First-principles data

Compound & Space group & System & Functional & Result \\
\hline
KSr2BiO5 & Immm & - & DFT-r2SCAN & formation energy -2.11 eV per atom \\
HgZrS2 & R-3m & - & r²SCAN+rVV10 & formation energy -1.31 eV per atom \\
CaBeO2 & P3121 & - & DFT-r2SCAN & density 3.21 g/cm³; decomposition energy (negative if stable) 33 meV atom⁻¹; cohesive energy (E_coh) 5.96 eV per atom \\
Ge(NH2)2F2 & C2/m & - & r²SCAN+D4 & formation energy -1.10 eV per atom \\
CaGa2O4 & P21 & - & r²SCAN+rVV10 & formation energy -2.47 eV per atom \\
Ce3Os & Pnma & - & DFT-r2SCAN & formation energy -0.14 eV per atom \\
Ag2AlBSe4 & I-4 & - & r²SCAN+rVV10 & phonon thermal conductivity κph in the direction where it is highest, from the Boltzmann equation with r2SCAN at 300 K 0.79 W m⁻¹ K⁻¹ \\
CaFe3Al9 & C2/m & compare: mixture & PBEsol against the same mixture relaxed again & ΔE vs. competing-phase mixture (PBEsol) 21 meV atom⁻¹ \\